With r2SCAN, we obtain for Co at the [1-210](10-13) STGB in hcp Ru (tilt axis [1-210], boundary plane (10-13)) (most stable site, one solute atom per 0.67 nm²) a solute-to-nearest-Ru distance for the Co solute of 2.48 angstrom, a Bader charge of the Co solute of 0.20 e, a Hirshfeld spin moment of the Co solute of 1.71 μ_B and a Voronoi volume of the Co solute of 13.6 Å³.